Simulation summary

[PBEsol] Mg2Zn2CdSe4Te in Cm, R3m order with 20% unlike pairs: energy relative to the Cm order with 47% unlike pairs = 4.056 meV/atom